When an O interstitial in β-trisilicon tetranitride (charge +1, spin 1/2, about C1 symmetry, nucleus: N with 3 Si at 1.75 Å, 2.72 Å from the atom with the most spin) is calculated with HSE06, the smallest-magnitude principal value of the ¹⁴N hyperfine tensor is 3.14 MHz, the intermediate-magnitude principal value of the ¹⁴N hyperfine tensor is 3.15 MHz, the principal ¹⁴N hyperfine coupling constant of largest magnitude is 14.2 MHz and the core polarisation term of the ¹⁴N isotropic HFCC is -3.49 MHz.